Ti9NbZn2 (space group P4/mmm) was studied in HISS, where its density of states within about 0.4 eV of the Fermi level equals 0.771 states/eV per atom.